crystal; case; method; Li–O interatomic distance (6 closest O neighbours) [Å]; longitudinal force constant ΦL(Li–O) for the 6 O atoms nearest to Li [eV/Å²]; Li–Al interatomic distance (2 closest Al neighbours) [Å]; longitudinal force constant ΦL(Li–Al) for the 2 Al atoms nearest to Li [eV/Å²]
sapphire (Al2O3); Li at an interstitial site, net charge +1 e; PBEsol; 1.94; 1.2; 2.15; 6.6